MgO in Pm-3n / DFT-PBEsol / energy relative to the rocksalt structure 200.2 meV/atom
PbSe in P6_3/mmc, #194 / rev-vdW-DF2 / energy relative to the rocksalt structure 148.6 meV/atom
GeTe in Ibam, #72 / r²SCAN+rVV10 / energy relative to the rocksalt structure 129.0 meV/atom
NaI in Cmmm / PBEsol+D3(BJ) (remark: doubtful: it includes the strain energy of another functional's geometry) / energy relative to the rocksalt structure 138.8 meV/atom